First-principles data

r2SCAN+rVV10 predicts that a C atom (bonded to O and Co; one of 6 alike) of intact adsorbed dicobalt hexacarbonyl tert-butylacetylene on hydroxylated m-HfO2(-111) with terminal and bridging OH coverages of 2.3 and 2.3 nm⁻² (surface coverage 0.76 nm⁻²) has a bond distance R(C–O) of 1.14 Å, a bond distance R(C–Co) of 1.75 Å and a Δz above the uppermost heavy atom of the adsorbate-free surface of 4.0 Å.
PBEsol predicts that the band of the O-H stretch of weakly hydrogen-bonded OH bonded to Si (the lower in wavenumber of 2 such; one mode per cell) at the reacting site before the step O-H* + Ru(EtCp)(dmpd) → O-Ru(EtCp)* + Hdmpd (dmpd = 2,4-dimethylpentadienyl) on α-cristobalite SiO2(101) slab bearing 4.9 single silanols (≡Si-OH) per square nanometer of surface (1.6 nm² surface cell) (remark: not checked against measurements) has an absolute IR intensity A per cell (E-field perpendicular to the surface) of 15 km/mol.